Computed values

| Formula | Space group | Case | Method | Remark | Lattice thermal conductivity within one 100 nm grain (a) [W/(m K)] | Lattice thermal conductivity within one 100 nm grain (b) [W/(m K)] | Lattice thermal conductivity within one 100 nm grain (c) [W/(m K)] |
|---|---|---|---|---|---|---|---|
| Be1 Cd1 S2 | No. 115 | calculated at 300 K | r²SCAN | - | 8.5 | 8.5 | 3.9 |
| Ba2Ge | Pnma | at 600 K | r²SCAN | - | 0.42 | 0.42 | 0.43 |
| Ba6Lu2W3O18 | R-3m | at 600 K | r²SCAN | - | 1.6 | 1.6 | 1.1 |
| Mn2 O7 Ta2 | No. 12 | calculated at 300 K | r2SCAN+U | - | 2.2 | 1.6 | 1.6 |
| In1 Mg1 Mn1 O4 | No. 91 | calculated at 600 K | r2SCAN+U | - | 3.7 | 3.7 | 2.9 |
| beta-MoB | - | calculated at 600 K | r²SCAN | metallic, and in good metals electrons carry most of the heat; by r2SCAN, their part is 58 W/(m K) at 300 K; the lattice part leaves out scattering by electrons, so may be too high | 16 | 13 | 15 |
| La2 Mo1 O6 | No. 14 | calculated at 300 K | r²SCAN | - | 1.4 | 1.4 | 1.1 |
| La1 N2 P1 | No. 15 | calculated at 300 K | r²SCAN | - | 3.7 | 3.1 | 3.9 |
| As2 Ba1 Co2 O8 | No. 148 | calculated at 600 K | r2SCAN+U | - | 1.8 | 1.8 | 0.92 |
| CaBiO2Cl | P21/m | at 300 K | r²SCAN | - | 1.0 | 4.2 | 1.9 |
| tetragonal CeVO₄ | No. 141 | calculated at 600 K | r2SCAN+U | - | 2.8 | 2.8 | 4.0 |
| F2 La2 S1 Se1 | No. 99 | calculated at 600 K | r²SCAN | - | 1.6 | 1.6 | 1.3 |